Simulation summary

* methylated amorphous SiO2 model of SiOCH (2.8 × 10¹⁴ Si-CH3/cm², 1.4 × 10¹⁴ OH/cm²) following chemisorption by O-H* + MoOF4 → O-MoOF3* + HF, H2 adsorbed, in-plane cell area 1.45 nm²: optB88-vdW//r2SCAN+rVV10 (remark: not checked against measurements; one patch of a glass that a learned potential made; the reference surface relaxed to a lower form; the slab may have a lower form) E_ads of the molecule (negative = bound) -0.11 eV